Task: estimate the r²SCAN result for a free-standing 0.76 nm thick (110) film of NiSi2 (space group Fm-3m) (4 atomic layers) (remark: not checked against measurements).
Answer: formation energy per atom relative to the parent bulk crystal at 0 K 0.260 eV per atom and excess energy per unit nominal surface area at 0 K 1.22 J/m²

Task: estimate the r²SCAN result for a free-standing 0.67 nm thick (110) film of Mo (space group Im-3m) (3 atomic layers) (remark: not checked against measurements).
Answer: formation energy per atom relative to the parent bulk crystal at 0 K 0.914 eV per atom and excess energy per unit nominal surface area at 0 K 3.12 J/m²

Q: What does PBEsol on rescaled r²SCAN geometries give for a freestanding 0.56-nm-thick (100)-oriented thin film of platinum silicide (space group #62) (8 atomic layers, both faces Si-terminated and cut 0.96 Å above the next Pt layer) (remark: not checked against measurements)?
A: The formation energy per atom relative to the parent bulk crystal at 0 K is 0.579 eV per atom and the excess energy per unit nominal surface area at 0 K is 1.74 J/m².

Task: estimate the GGA-PBEsol result for a freestanding 0.49-nm-thick (11-20)-oriented thin film of cobalt (space group #194) (4 atomic layers) (remark: not checked against measurements).
Answer: formation energy per atom relative to the parent bulk crystal at 0 K 0.782 eV per atom and excess energy per unit nominal surface area at 0 K 2.98 J/m²